{"compound": "beta-NaFeO2-type zinc germanium nitride", "method": "r2SCAN+D4", "formation enthalpy [eV per atom]": -0.4}
{"compound": "Mg3Ag4", "space_group": "I4/mmm, No. 139", "method": "r2SCAN", "ρ(300 K) for 8 nm × 8 nm wire (r2SCAN, SOC-corrected where applicable) [micro-ohm cm]": 13.8, "r2SCAN Drude scattering time τ of electrons at room temperature, including any SOC correction [fs]": 16.3, "phonon contribution to the resistivity at 77 K from Ziman's formula with the r2SCAN functional and any spin-orbit coupling (SOC) correction [micro-ohm cm]": 0.91, "r2SCAN plasma energy including any spin-orbit correction [eV]": 8.03, "r2SCAN phonon-limited temperature coefficient of resistivity α at room temperature with any correction for spin-orbit coupling [% per K]": 0.352, "ratio of the resistivity along the least conductive direction to that along the most conductive": 1.02}
{"compound": "MgCd2Te3", "space_group": "Imm2, No. 44", "method": "r2SCAN", "r2SCAN electronic dielectric constant": 6.45}
{"compound": "K2HgSnSe4", "space_group": "I-42m, No. 121", "method": "perturbation theory (r2SCAN)", "AMSET input high-frequency relative permittivity": 5.9}